Computed values

PBEsol ΔSCF on r2SCAN+rVV10 geometries predicts that an O atom (bonded to S, and to Al and Ni of the surface) of intact adsorbed SO2 on bare NiAl (110) substrate (coverage 1.08 per nm²) (remark: its lab check passed, but had no case like this) has an O 1s core-level binding energy relative to E_F (calibrated against one experimental peak) of 531.08 eV.

r2SCAN+rVV10 gives tetragonal ZrO2 (P42/nmc) doped with nitrogen on 3.12% of the anion sites, charge-balanced by oxygen vacancies on 1.56% of the O sites (clamped to the polar phase's (001) plane at +2% biaxial strain, in its own lowest orientation, Zr32O61N2 cell) (remark: the tetragonal cell is distorted, and is tetragonal only on average) a crystal volume per cation-sublattice site of 35.29 Å³ and a mean in-plane stress (tensile positive) of 0.5 GPa.

DFT (PBEsol) predicts that wurtzite-type Al0.67Sc0.33N with lanthanum substituted on 8.33% of the cation sites ((0001) film at 0% biaxial strain, one quasi-random Al28Sc16La4N48 cell) (remark: the same calculation in r2SCAN+rVV10 missed its lab check) has an ε_xx^∞ (x ⊥ c) of 5.98 and an ε∞ (E ∥ c) of 6.15.

transition-state theory on rev-vdW-DF2//r2SCAN+rVV10 gives (cyclopentadienyl)tris(dimethylamido)zirconium adsorbed on bare W(110) surface (1.13 nm² cell) (remark: this method missed its lab check on desorption; crowded by its periodic images; the adsorbed molecule has a nearly broken bond) an E_a(molecular desorption, 250 °C) in the Arrhenius rate law of 3.75 eV, a log10 of the molecular desorption rate constant in s⁻¹ at 150 °C of -22.8, a log10 of the molecular desorption rate constant in s⁻¹ at 250 °C of -14.2, a log10 of the molecular desorption rate constant in s⁻¹ at 350 °C of -8.4 and a log10 of the molecular desorption rate constant in s⁻¹ at 450 °C of -4.3.

ωB97M-V//ωB97X-D3(BJ) gives the gas-phase dissociative electron attachment e⁻ + GaH(OH)2 → GaH(OH) + OH⁻ (remark: not checked against measurements) a thermodynamic threshold energy at 0 K of 2.73 eV.

PBE0-D3(BJ)//ωB97X-D3(BJ) gives gaseous NiOCl (name: chlorooxonickel) (remark: not checked against measurements; lacks the spin-orbit correction) an adiabatic ionisation potential (AIP) for forming the rearranged cation of 10.60 eV.

harmonic transition-state theory on RPBE//rev-vdW-DF2 gives CCHCHC(C)CHC* → CCHCHCCHC* + C* on Ru(0001) a decadic logarithm of the forward rate coefficient in s⁻¹ at 200 °C of 4.7, a decadic logarithm of the forward rate coefficient in s⁻¹ at 300 °C of 6.3, a decadic logarithm of the forward rate coefficient in s⁻¹ at 400 °C of 7.3 and a common logarithm of the rate constant of the back reaction in s⁻¹ per site, at 300 °C and unit coverages of 4.0.

rev-vdW-DF2 predicts that the band of the symmetric Mo-Cl stretch of Cl bonded to Mo (one mode per cell) at the reacting site before the step O-MoCl4* + H2O → O-MoCl3(OH)* + HCl (earlier: MoCl5 binds at O-H and loses Cl as HCl) on α-cristobalite SiO2(101) with 4.9 single silanols per nm² (1.6 nm² cell) has a d_avg of the bonds involved in the stretching mode of 2.259 Å.

DFT (PBEsol) gives monoclinic ZrO2, space group P21/c, doped with strontium (6.25% of cation sites) and containing 3.12% compensating oxygen vacancies (clamped to the polar phase's (001) plane at -2% biaxial strain, in its own lowest orientation, one quasi-random Zr30Sr2O62 cell) (remark: not checked against measurements) a direction-averaged clamped-strain static permittivity of 20.6, an ε_⊥ at constant strain (long axis ∥ film normal, twofold axis in the film plane) of 17.7, an average ion-clamped dielectric constant ε_∞ of 5.20, a lowest principal static κ at fixed strain of 17.7, an intermediate principal static κ at fixed strain of 20.9 and a greatest principal value of the static relative permittivity tensor at zero strain change of 23.4.

a mean-field microkinetic model on optB88-vdW//rev-vdW-DF2 (worse than guessing on published processes) predicts that thermal ALD of TiAl on Al-terminated γ-TiAl(110) from Ti(CH3)Cl3, then Al(CH3CH(CH2)CH3)3 (doses: 10 Pa for 2 s then 100 Pa for 10 s, with 5 s purges) (remark: this model missed its lab check; growth from the precursor alone may be false; the model has no sink for the precursor's carbon, so any that stays limits growth; saturation is unsure, as dense layers rebuild the surface; the cycles deposit an excess of the co-reactant's metal, off the film's composition, with solid TiC favoured; the amount may depend on the film's assumed reach; the precursor alone deposits more if its residues can form a compound) has a net growth per cycle (GPC) of Al at 300 °C of 84 atoms/nm² and a net growth per cycle (GPC) of Ti at 300 °C of 28 atoms/nm².

DD-r2SCAN predicts that a vacancy of O next to interstitial H in wurtzite ZnO [P63mc] (net spin 0 μB at charge +3 and 1 μB at charge +2, in a metastable form at charge +2) (remark: one charge is never the lowest (negative U); the pair isn't bound at some charges; such values missed their lab check) has an optical ionization energy (vertical) for electron detrapping from charge +2 of 2.29 eV and a vertical emission energy for radiative hole capture at charge state +2 of 1.06 eV.

DFT (r2SCAN) gives an O atom (bonded to 1 In, 1 Ga and 1 Zn; 2.73 Å from the defect) at interstitial H (charge +1; as a hydroxyl; nearest metals Ga at 2.4 Å, Zn at 2.4 Å, Ga at 2.6 Å, In at 2.9 Å and Ga at 3.1 Å) in amorphous In-Ga-Zn-O (In:Ga:Zn = 1:3:6) (remark: not checked against measurements; a learned potential made the glass; without the cell's charged background, about 0.2 eV higher per unit of positive charge; with the core hole its sign may differ) an O 1s binding energy shift in the initial-state approximation, relative to the O mean in the pristine film of -0.26 eV and an initial-state O 1s core-level binding energy shift relative to the same atom in the defect-free structure of 0.08 eV.

LAK gives NbPtSi [Pnma] (r2SCAN structure, axes b < a < c) an average Fermi velocity of 3.43 ×10⁵ m/s.

r2SCAN+rVV10 gives a free-standing (110) film of 12 cation layers cut from zinc blende (F-43m) AlN (indexed on a 4.4 × 4.4 × 4.4 Å cell, bare) (remark: not checked against measurements) a cation layer 1–2 spacing (surface layer = 1, avg. of both sides) of 1.303 Å, a cation layer 2–3 spacing (surface layer = 1, avg. of both sides) of 1.603 Å, a cation layer 3–4 spacing (surface layer = 1, avg. of both sides) of 1.526 Å, a cation layer 4–5 spacing (surface layer = 1, avg. of both sides) of 1.548 Å, a cation layer 5–6 spacing (surface layer = 1, avg. of both sides) of 1.541 Å and a cation layer 6–7 spacing (surface layer = 1, avg. of both sides) of 1.543 Å.

hybrid DFT (HSE06) gives chlorine at the carbon position adjacent to an oxygen interstitial defect (Cl_{C}–O_{i}) in 4H-silicon carbide (4H polytype, charge 0, spin 1/2, on the quasi-cubic site of C, about Cs symmetry, nucleus: Si with 4 C at 1.87 to 1.90 Å and 1 Si at 2.59 Å, 2.59 Å from the atom with the most spin, mean of 2 alike) (remark: rough, as it's sensitive to the k-mesh; the isotropic part lacks core polarization) a smallest-magnitude principal value of the ²⁹Si hyperfine tensor of -18.6 MHz, an intermediate-magnitude principal value of the ²⁹Si hyperfine tensor of -19.0 MHz and a silicon-29 hyperfine interaction along the principal axis of strongest coupling of -23.7 MHz.

ωB97M-V/C-PCM//B3LYP-D4 predicts that the Ge(GeH3)2F-H + CH3CO3H reaction (Ge–H oxidation in water, Ge cluster model) (3 further explicit waters, etchant at 1 mol/L, multistep oxidation) (remark: this method missed its lab check; no saddle was found, so a constrained structure stands in for it) has a relative Gibbs energy of TS1 (Ge-O formation, 25 °C, separated reactants taken as zero) of 45.2 kJ/mol.

DFT (r2SCAN) gives a vacancy of O in rhombohedral LaAlO3 [R-3c] (charge 0) (remark: such values missed their lab check) a mean O 1s BE shift vs. defect-free bulk in the initial-state approximation (7 atoms 2.7 Å from the defect centre, lower-valued of 2 groups at this distance) of 0.14 eV, an initial-state O 1s core-level binding energy shift relative to the pristine crystal for an atom 2.7 Å from the defect center (higher value of 2 inequivalent site types at that distance) of 0.17 eV and an O 1s ΔBE (initial state, defective minus perfect crystal, 2-atom average at 3.6 Å from the defect center) of -0.02 eV.

DFT (r2SCAN) gives an O atom (bonded to 1 In, 1 Ga and 2 Zn; 2.94 Å from the defect) at an O vacancy (charge 0; the missing O was bonded to 2 Ga and 1 Zn; nearest metals Zn at 1.4 Å, Ga at 1.6 Å, Ga at 2.6 Å, Ga at 3.2 Å and Zn at 3.5 Å) in amorphous InGaZnO4 (cooled at 3 K/ps) (remark: not checked against measurements; a learned potential made the glass; with the core hole its sign may differ) an O 1s binding energy shift in the initial-state approximation, relative to the O mean in the pristine film of -0.06 eV and an initial-state O 1s core-level binding energy shift relative to the same atom in the defect-free structure of -0.26 eV.

r2SCAN+rVV10 on rev-vdW-DF2 geometries predicts that an ordered monolayer of the carboxylic acid C5H10O2 (R-COOH → RCOO* + ½ H2, R = butyl) on pristine Cu(111) (5.21 molecules per nm², 2 per cell) (remark: not checked against measurements) has a per-molecule reaction energy ΔE_r (from the uncoated surface and gaseous reactant, ΔE_r < 0 favorable) of -1.07 eV and a φ (uncoated substrate) of 4.95 eV.

DFT (r2SCAN) predicts that a single Al interstitial in amorphous SiOₓ, x = 1.75 (charge +1, mean over cells) (remark: not checked against measurements; the glass is a bond-switching model) has an E_m for migration 10 Å away from the lowest-energy site of 2.20 eV.

transition-state theory on r2SCAN+rVV10 gives the reaction Hf-O + H2O → Hf-OH + H-O of one molecule with one Hf-O bond in amorphous HfO2 (at one 2.2 Å bond picked as typical, with the attacked Hf bonded to 6 O, and the leaving O to 4 Hf at angles of 99°, 102° and 105° to the bond) (remark: not checked against measurements; a learned potential made the glass; other bonds change too; may be several orders of magnitude too high; the search is unsure in glasses with a metal; includes the molecule's move from another atom, where it may react more easily; rough, as the saddle's unstable mode wasn't resolved; the attacked bond doesn't fully break; a higher saddle may lie on the way; no tunnelling or back reaction) a log10 of the first-order rate constant in s⁻¹ at 25 °C for a molecule adjacent to the bond of -37.1.

scalar-relativistic r2SCAN predicts that an isolated P⁰–Rh⁰ atom pair (lowest electronic state found) has a gap from the lowest to the next electron configuration found with the atoms 0.25 Å apart of 0.02 eV, a gap from the lowest to the next electron configuration found with the atoms 0.3 Å apart of 0.24 eV, a gap from the lowest to the next electron configuration found with the atoms 0.35 Å apart of 0.40 eV, a gap from the lowest to the next electron configuration found with the atoms 0.4 Å apart of 0.61 eV, a gap from the lowest to the next electron configuration found with the atoms 0.45 Å apart of 0.15 eV and a gap from the lowest to the next electron configuration found with the atoms 0.5 Å apart of 0.79 eV.

CCSD(T)//ωB97X-D3(BJ) gives the gas-phase oxygen transfer CuCl + N2O → CuOCl + N2 (remark: the same calculation in ωB97M-V missed its lab check on activation energies; a large T1 diagnostic; its basis overbinds saddles with such heavy atoms, so the barrier is probably too low) an enthalpy change from the isolated reactants to the transition state of step 1 of 2 on the S = 1 surface at 298 K of 180.8 kJ/mol.

PBE0-D3(BJ) on r2SCAN+rVV10 geometries predicts that the reaction Si-N + HF → Si-F + H-N of one molecule with one Si-N bond in amorphous Hf2Si2O5N2 network (at one 1.71 Å bond picked for a low transition state, with the attacked Si bonded to 1 O and 3 N, and the leaving N to 1 Si and 2 Hf at angles of 122° and 130° to the bond) (remark: a learned potential made the glass) has a computed electronic gap of the cell at k = 0 before the gas molecule enters of 4.85 eV.

r2SCAN-D4//ωB97X-D3(BJ) predicts that gaseous GeH(OH) (name: hydrido(hydroxo)germanium) (remark: not checked against measurements) has a vertical ionization energy of 9.18 eV, an adiabatic IP of 8.90 eV, a vertical electron affinity (VEA) of 0.54 eV, an AEA of 0.71 eV and an anion vertical electron detachment energy (VEDE) of 0.77 eV.

rev-vdW-DF2 predicts that O in place of one Si atom 2.7 Å below the Si-terminated hexagonal MoSi2(10-11) surface (O relaxes off the site) (remark: metastable, as the impurity lies lower away from the site) has an O height above the topmost atoms of the clean surface of -1.37 Å, a Δr(O) relative to the lattice site of 1.64 Å, a nearest-neighbor O–Si distance of 1.73 Å, a QTAIM charge of O of -1.54 e and a largest shift in a host atom's position of 0.62 Å.

PBEsol on rescaled r2SCAN geometries gives the C-H interstitial pair in copper dialuminide (CuAl2) [I4/mcm, tetragonal] (θ phase structure, 96-site supercell, 2.95 Å apart, sharing no host neighbours, C beside 4 Al, H beside 2 Al) (remark: not checked against measurements) a pair binding energy (positive when binding is favorable) of 0.123 eV.

DFT (r2SCAN) predicts that polar orthorhombic (Pca21) ZrO2 with Ce on 12.5% of the cation sites, with the dopants filling adjacent cation planes in turn, normal to the polar phase's c axis (stress-free, Zr28Ce4O64 cell) (remark: not checked against measurements) has a K_VRH of 200 GPa and a G_VRH of 96 GPa.

transition-state theory with Eckart tunneling on PW6B95-D3(BJ)//ωB97X-D3(BJ) gives the gas-phase abstraction SiH2Cl2 + CH3 → SiH2Cl + CH3Cl a common logarithm of the high-pressure limiting rate coefficient in cm³ molecule⁻¹ s⁻¹ at 100 °C of -29.1, a common logarithm of the high-pressure limiting rate coefficient in cm³ molecule⁻¹ s⁻¹ at 200 °C of -25.4, a common logarithm of the high-pressure limiting rate coefficient in cm³ molecule⁻¹ s⁻¹ at 300 °C of -23.0 and a common logarithm of the high-pressure limiting rate coefficient in cm³ molecule⁻¹ s⁻¹ at 400 °C of -21.3.

r2SCAN+rVV10 gives (Be, Ti)-codoped w-GaN with Be on 12.5% and Ti on 12.5% of cation sites (stress-free, one quasi-random Ga36Be6Ti6N48 cell) (remark: not checked against measurements) a static dielectric constant in the c-plane, strain-clamped of 10.93 and an ε_zz (static, z ∥ c) at constant strain of 13.16.

PW6B95-D3(BJ)//ωB97X-D3(BJ) predicts that the gas-phase reaction SiCl3(CH2CH2CH3) + Si(OH)(OSiH3)3 → Si(OSiH3)3(OSiCl2(CH2CH2CH3)) + HCl (second reactant: a molecular model of a lone silanol; surface modeled: silica) (remark: not checked against measurements) has an enthalpy of reaction at 298 K of -49.7 kJ/mol.

HSE06 on r2SCAN+rVV10 geometries predicts that wurtzite-type AlN with indium substituted on 16.7% of the cation sites ((0001) film at +2% biaxial strain, one quasi-random Al40In8N48 cell, lowest unconstrained path found for polarization reversal in 48 formula units) has a computed band gap (at the transition state) of 3.74 eV.